DFT results

KBaP (P63/mmc, hexagonal) by hybrid DFT (HSE06) => theoretical E_g 1.26 eV
spinel CdIn2S4 by r2SCAN+rVV10 => ΔH_f -0.82 eV per atom
KCrSnS4 (P2/m, monoclinic) by DFT (r2SCAN) => maximum local moment m_max 2.78 Bohr magnetons, magnetization 0.00 T, FM stabilisation energy against the most favourable competing order -21 meV per magnetic atom
Rb2Nb2OSe5 (P21, monoclinic) by DD-r2SCANH with spin-orbit coupling => theoretical E_g 2.04 eV
TcSb (P63/mmc, hexagonal), element: Sb by PET-MAD, harmonic (on a structure that the potential relaxed and DFT didn't) => lowest Γ-point optical phonon frequency from a machine-learned potential (negative if imaginary) 91 cm⁻¹, ML-potential frequency of the top Gamma-point phonon excluding the LO shift 209 cm⁻¹, phonon ω_min over cell-doubling q (ML potential, < 0 if imaginary) -31 cm⁻¹, frequency of the most unstable phonon mode with a machine-learned interatomic potential (negative, or 0 if all modes are stable) -31 cm⁻¹, upper limit of the phonon spectrum predicted by an ML potential 231 cm⁻¹
Ba2GeI6 (P-3) by r2SCAN+rVV10 => ΔH_f -1.46 eV per atom
Rb3TaO4 (Cm, monoclinic) by DFT (r2SCAN) => theoretical E_g 3.57 eV
NaLiSO4 (I-4, tetragonal) by PBEsol, harmonic => softest optical mode frequency at q = 0 in GGA-PBEsol (negative if unstable) 113 cm⁻¹, highest Γ-point phonon frequency without LO-TO splitting (PBEsol) 1080 cm⁻¹, lowest phonon frequency at cell-doubling q-points (PBEsol, negative if imaginary) 56 cm⁻¹, most negative imaginary-mode wavenumber calculated with the PBEsol functional (0 if none) 0 cm⁻¹, maximum phonon frequency (PBEsol) 1173 cm⁻¹, average phonon frequency (PBEsol) 456 cm⁻¹